## Eu3Ga (#225)
PBEsol results
formation energy per atom: -0.23 eV per atom